Calculated properties

Q: What does HSE06-D3(BJ)//r2SCAN+rVV10 give for the reaction Hf(OCH3)3* + F* + Si(CH3)3(OCH3)(g) → Hf(OCH3)4* + SiF(CH3)3(g) at a top Hf atom (originally bonded to 6 F) on amorphous HfF4 (A = 1.39 nm² per surface cell) (remark: not checked against measurements; a state may be metastable; one site of one small amorphous model)?
A: The reaction energy of the ligand uptake step is -0.01 eV.

Q: What does transition-state theory with Eckart tunneling on PBE0-D3(BJ)//ωB97X-D3(BJ) give for the gas-phase abstraction Rh(C2H4)2(acac) + O → Rh(CH3C(O)CHC(CH2)O)(C2H4)2 + OH (acac: acetylacetonate) (remark: not checked against measurements)?
A: The log10 rate constant (cm3 molecule-1 s-1, 100 °C, high-P limit) is -11.8, the log10 rate constant (cm3 molecule-1 s-1, 200 °C, high-P limit) is -11.7, the log10 rate constant (cm3 molecule-1 s-1, 300 °C, high-P limit) is -11.7 and the log10 rate constant (cm3 molecule-1 s-1, 400 °C, high-P limit) is -11.6.